First-principles data

the study of a defect (r2SCAN, against HSE06's band edges, with one trapped carrier's self-interaction removed) gives the point defect Zn_Sc in La₃Sc₅O₁₂ [No. 230] a defect formation energy E_f (EF at midgap, most favorable chemical potentials) of -0.48 eV.
the study of a defect (r2SCAN, against HSE06's band edges) gives the point defect Oᵢ in Y₃AlO₆ [No. 36] a defect formation energy E_f (EF at midgap, most favorable chemical potentials) of 1.06 eV and a formation energy of the interstitial with the Fermi level at midgap, referenced to the pure element of -0.04 eV.
the study of a defect (r2SCAN+rVV10, against HSE06's band edges) predicts that the point defect Sn_Se in ordered ZnTe₀.₅Se₀.₅ [No. 160] has a defect formation energy E_f (EF at midgap, most favorable chemical potentials) of 1.76 eV and a ΔHf of the defect at EF = E_VBM + Eg/2 on its energetically preferred site, in its most favorable growth limit of 1.76 eV.
the study of a defect (r2SCAN, against HSE06's band edges) gives the point defect Alᵢ in corundum-type Mg₄Nb₂O₉ a defect formation energy E_f (EF at midgap, most favorable chemical potentials) of -0.95 eV and a formation energy of the interstitial with the Fermi level at midgap, referenced to the pure element of -3.43 eV.